{"compound": "PbGe(BO3)2", "space_group": "R-3", "method": "r2SCAN meta-GGA", "hole mass (in the ab plane) [m_e]": 2.0, "hole mass (along c) [m_e]": 1.8}
{"compound": "Dy2GeTaN5", "space_group": "Cmc21", "method": "HSE06 hybrid DFT", "remark": "4f levels left out", "calculated least direct gap [eV]": 1.40, "calculated band gap with spin-orbit coupling [eV]": 1.08, "calculated least direct gap with spin-orbit coupling [eV]": 1.38}
{"compound": "ScCoSi3", "space_group": "Cmmm", "method": "r2SCAN meta-GGA", "states at the Fermi level [per eV per atom]": 0.42}
{"compound": "InGa2UCl8", "space_group": "P2/m", "method": "r2SCAN+rVV10", "sizes of spin moments (with spin-orbit coupling, U) [μB]": 1.02}